[r2SCAN+U] Fe2LiF5 [Fddd, No. 70]: calculated least direct gap = 2.87 eV
[hybrid DFT (HSE06)] PtLi2As2 [P2_1/c, No. 14]: calculated least direct gap = 0.32 eV
[hybrid DFT (HSE06)] Na2Ta3Cl9 [C2/m]: calculated least direct gap = 1.82 eV
[HSEsol] ZnGeN2 (zinc germanium nitride) [I-42d, No. 122]: calculated least direct gap = 3.13 eV, density = 6.22 g/cm³, energy above competing phases = 8 meV/atom; vs measured: ZnGeN2 (Pna21): band gap = 3.4 eV (direct)